{"formula": "cyclo[CCCCH(O)CH]* → CCHCH(O)CC* on Ru(101̄5)", "xc": "r2SCAN+rVV10//rev-vdW-DF2", "remark": "the same calculation in rev-vdW-DF2 missed its lab check", "activation barrier from the adsorbed reactant [eV]": 0.70}